Within LDA, an NbOI2-type monolayer of NbOCl2 (at +4% biaxial strain, relaxed from a polar start) (remark: not checked against measurements) is found to have a VBM relative to the vacuum level above of -5.987 eV and an E_CBM − E_vac (top side) of -5.098 eV.
a stack of MoSe2, WSe2 and MoSe2 (bottom to top) in AbA CaC AcA stacking (sites lettered from the bottom, anions in capitals, strained to a common lattice) was studied in rev-vdW-DF2 (remark: not checked against measurements), where its VBM relative to the vacuum level above equals -5.195 eV and its E_CBM − E_vac (top side) equals -4.157 eV.
Within r2SCAN+rVV10, a 5-layer stack of BN in Ab Ca Bc Ca Ac stacking (stacking notation starts at the bottom, capitals mark anions) (remark: not checked against measurements) is found to have a valence band maximum with respect to the top-side vacuum level, at 0.98 of the Γ→K distance of -6.019 eV, a layer-projected weight of the valence band maximum (VBM) on layer 1 from the bottom of 0.00 %, a layer-projected weight of the valence band maximum (VBM) on layer 2 from the bottom of 3 %, a layer-projected weight of the valence band maximum (VBM) on layer 3 from the bottom of 94 %, a layer-projected weight of the valence band maximum (VBM) on layer 4 from the bottom of 3 % and a layer-projected weight of the valence band maximum (VBM) on layer 5 from the bottom of 0.00 %.
Within optB86b-vdW, monolayer SnSe2 on a polar monolayer of α-In2Se3-type In2S3 (1×1 on 1×1 cells, the polar layer strained to fit, the polar layer's dipole towards SnSe2, which lies on its fourfold side) (remark: not checked against measurements) is found to have a VBM relative to the vacuum level above of -5.664 eV and an E_CBM − E_vac (top side) of -5.380 eV.
the InSe/Ga2Te3 heterobilayer with polar α-In2Se3-type Ga2Te3 ((1×1)/(1×1) cell, lattice mismatch taken up by the polar layer, its dipole and fourfold-coordinated side facing InSe) was studied in r2SCAN+rVV10 (remark: not checked against measurements; rough, as the gap is nearly or fully closed), where its valence band maximum at 0.26 of the way from Γ to M relative to the upper vacuum level equals -4.318 eV, its layer-projected weight of the valence band maximum (VBM) on layer 1 from the bottom equals 100 %, its layer-projected weight of the valence band maximum (VBM) on layer 2 from the bottom equals 0.00 %, its E_C(Γ) − E_vac,top equals -4.197 eV, its fraction of the CBM probability density in layer 1 from the bottom equals 13 % and its fraction of the CBM probability density in layer 2 from the bottom equals 87 %.
a 4-layer stack of InSe in AbbA CaaC AccA CaaC stacking (stacking notation starts at the bottom, capitals mark anions) was studied in optB86b-vdW (remark: not checked against measurements), where its VBM relative to the vacuum level above equals -5.626 eV and its E_CBM − E_vac (top side) equals -4.926 eV.
Within optB86b-vdW, 5-ML MoS2 with AbA/BaB/AcA/CbC/BcB interlayer registry (stacking notation starts at the bottom, capitals mark anions) (remark: not checked against measurements) is found to have a VBM relative to the vacuum level above of -5.550 eV and an E_CBM − E_vac (top side) of -4.605 eV.
Within r2SCAN+rVV10, a bilayer of α-In2Se3-type Ga2S3 (fourfold side up) on α-In2Se3-type Ga2S3 (fourfold side down) in AbBcA BaCcB stacking (sites lettered from the bottom, anions in capitals) (remark: not checked against measurements) is found to have a valence band maximum at 0.31 of the way from Γ to M relative to the upper vacuum level of -5.529 eV, a layer-projected weight of the valence band maximum (VBM) on layer 1 from the bottom of 65 %, a layer-projected weight of the valence band maximum (VBM) on layer 2 from the bottom of 35 %, a CBM at M vs. vacuum (top surface) of -3.448 eV, a fraction of the CBM probability density in layer 1 from the bottom of 35 % and a fraction of the CBM probability density in layer 2 from the bottom of 65 %.
Within optB86b-vdW, a 5-layer-thick WS2 nanosheet stacked in the order AbA, BaB, AbA, BaB, AbA (stacking notation starts at the bottom, capitals mark anions) (remark: not checked against measurements) is found to have a VBM relative to the vacuum level above of -5.345 eV and an E_CBM − E_vac (top side) of -4.252 eV.
a stack of WS2, MoS2 and WS2 (bottom to top) in AbA BcB CaC stacking (sites lettered from the bottom, anions in capitals, strained to a common lattice) was studied in rev-vdW-DF2 with spin-orbit coupling (remark: not checked against measurements), where its valence band maximum at the Γ point with respect to the top-surface vacuum level equals -5.552 eV, its layer-projected weight of the valence band maximum (VBM) on layer 1 from the bottom equals 16 %, its layer-projected weight of the valence band maximum (VBM) on layer 2 from the bottom equals 51 %, its layer-projected weight of the valence band maximum (VBM) on layer 3 from the bottom equals 34 %, its CBM energy at 0.53 of the distance from Γ to K, referenced to the top-surface vacuum level equals -4.488 eV and its fraction of the CBM probability density in layer 1 from the bottom equals 29 %.
Within r2SCAN+rVV10, a heterostructure of monolayer GaS on polar monolayer CuInP2S6 ((√3×√3)R30° on (1×1), polar layer strained to fit, with GaS on its Cu-free face and its dipole pointing away from that face) (remark: not checked against measurements) is found to have a valence band maximum relative to the vacuum above (at 0.47 of the way from Γ to M in the supercell's folded zone) of -6.414 eV, a layer-projected weight of the valence band maximum (VBM) on layer 1 from the bottom of 8 %, a layer-projected weight of the valence band maximum (VBM) on layer 2 from the bottom of 92 %, a conduction band minimum at the supercell Γ point relative to the vacuum level above of -4.689 eV, a fraction of the CBM probability density in layer 1 from the bottom of 98 % and a fraction of the CBM probability density in layer 2 from the bottom of 2 %.
Within optB86b-vdW, a 5-layer stack of WSe2 in AbA BaB AcA CaC AcA stacking (stacking notation starts at the bottom, capitals mark anions) (remark: not checked against measurements) is found to have a VBM relative to the vacuum level above of -5.066 eV and an E_CBM − E_vac (top side) of -4.008 eV.